First-principles data

We ran HSE12s on the ordered Ga0.7Al0.3(100) surface (No. 12) (22.2 Å thick film) (remark: doubtful: it includes the strain energy of another functional's geometry) and found that its surface energy σ is 0.75 J/m².
We ran MACE-MPA-0 (machine-learned potential) on the NiYSiN(100) surface (No. 129) (3.6 Å thick film) and found that its surface energy σ is 1.44 J/m².